Simulation summary

| Formula | Case | Theory | Remark | Transition level above valence band of amorphous InGaZnO4 (+4/+2) [eV] | Transition level above valence band of amorphous InGaZnO4 (+2/0) [eV] |
|---|---|---|---|---|---|
| O-vacancy center (2 adjacent O exchanged for 2 N) near the interface in model 2 of the all-amorphous SiO₂-on-InGaZnO₄ heterostructure | 0.5 Å into the a-InGaZnO₄ from interface 2 | TASK | one site in one model; the glass itself may hold the carrier; the defect moves or rebonds away from this site; includes a wider rearrangement of the stack; an unsure charge correction; the same calculation in HSE06 missed its lab check | 0.87 | 0.82 |